First-principles data

Within rev-vdW-DF2, Ir(MeCp)(chd) adsorbed on Ir(111) precovered with 1.2 (MeCp) per nm² (1.61 nm² cell, chd: 1,3-cyclohexadiene) (remark: this method missed its lab check on clean surfaces; it binds differently on the clean surface) is found to have an E<sub>ads</sub> − E<sub>ads</sub>(clean surface), positive if weaker of 0.30 eV.
Within r2SCAN+rVV10, Al-substituted Pbca HfO<sub>2</sub> (antipolar orthorhombic), Al/(all cations) = 6.25%, compensating O vacancy site fraction = 1.56% (ε<sub>xx</sub> = ε<sub>yy</sub> = -3% referred to the polar phase's (001) plane, this phase's own lowest-energy orientation, one SQS realization, Hf<sub>30</sub>Al<sub>2</sub>O<sub>63</sub>) (remark: not checked against measurements) is found to have a total energy relative to the ferroelectric orthorhombic (Pca2_1) film of -69.9 meV per formula unit.
Within r2SCAN, an O atom (bonded to 1 In and 2 Ga; 3.08 Å from the defect) at an O vacancy (charge 0; the missing O was bonded to 2 In and 2 Zn; nearest metals In at 1.3 Å, In at 1.8 Å, Zn at 2.3 Å, Zn at 2.7 Å and Ga at 3.5 Å) in non-crystalline In–Ga–Zn oxide with [In]:[Ga]:[Zn] = 2:1:1 (remark: not checked against measurements; a learned potential made the glass; includes a lasting rearrangement of the glass; with the core hole its sign may differ) is found to have an initial-state ΔBE(O 1s) vs. the O mean in the defect-free film of -0.16 eV and an initial-state O 1s core-level binding energy shift relative to the same atom in the defect-free structure of -0.12 eV.
Within r2SCAN ΔSCF on r2SCAN+rVV10 geometries, a C atom (bonded to 3 H and C; one of 2 alike) of intact adsorbed SiH3(NEt2) on bare Si(100), with buckled dimers (p(2×2)) (coverage 0.85 per nm²) (remark: not checked against measurements; at best metastable, as a reacted form is lower) is found to have a core-level C 1s binding-energy shift (relative to C bonded to 3 H and C in gaseous SiH3(NEt2)) of -0.31 eV, an initial-state part of the C 1s shift (relative to C bonded to 3 H and C in gaseous SiH3(NEt2)) of 1.36 eV and a final-state (screening) part of the C 1s shift (relative to C bonded to 3 H and C in gaseous SiH3(NEt2)) of -1.67 eV.
Ru_6 cluster on the clean Ta-terminated θ-TaN(0001) surface (best structure from the search, no reaction with the substrate) was studied in RPBE (remark: the same calculation in r2SCAN+rVV10 missed its lab check; a larger cell may hold a lower, longer shape), where its detachment energy of one atom to an isolated adatom equals -0.16 eV and its energy cost of dividing into two surface-bound clusters with 4 and 2 atoms equals -0.12 eV.
Within r2SCAN, an O atom (bonded to 3 In; 3.56 Å from the defect) at interstitial H (charge +1; as a hydroxyl; nearest metals Zn at 2.4 Å, Zn at 2.4 Å, Ga at 2.7 Å, In at 2.9 Å and Zn at 3.4 Å) in amorphous InGaZnO4 of low density (4.75 g/cm³) (remark: not checked against measurements; a learned potential made the glass; without the cell's charged background, about 0.2 eV higher per unit of positive charge; with the core hole its sign may differ) is found to have an initial-state ΔBE(O 1s) vs. the O mean in the defect-free film of 0.23 eV and an initial-state O 1s core-level binding energy shift relative to the same atom in the defect-free structure of 0.14 eV.
Within PW6B95-D3(BJ)//ωB97X-D3(BJ), the reactant complex of the gas-phase addition Ta((CH3)3CN)(N(CH3)2)3 + CH3OH → Ta((CH3)3CNH)(N(CH3)2)3(CH3O) (singlet) (remark: not checked against measurements) is found to have an enthalpy relative to the separated reactants at 298 K of -26.7 kJ/mol.
Within r2SCAN ΔSCF on r2SCAN+rVV10 geometries, a Cl atom (bonded to Hf; one of 4 alike) of intact adsorbed HfCl4 on β-Si<sub>3</sub>N<sub>4</sub>(10-10) surface with 4.5 NH<sub>2</sub> and 4.5 NH groups per nm² (surface coverage 0.76 nm⁻²) (remark: not checked against measurements) is found to have a Cl 2p3/2 core-electron binding energy shift (ΔCEBE) relative to Cl bound to Hf in an isolated HfCl<sub>4</sub> molecule of -3.51 eV, an initial-state contribution to the chlorine 2p3/2 chemical shift from chlorine bonded to hafnium in HfCl<sub>4</sub> vapour of -2.60 eV and a Cl 2p3/2 core-level shift minus its initial-state part, relative to Cl bonded to Hf in gas-phase HfCl<sub>4</sub> of -0.91 eV.